Task: estimate the r²SCAN result for the PdNiGe (001) surface [P4/nmm, No. 129] (outermost layer Pd, subsurface Ge).
Answer: E_vac − EF 4.40 eV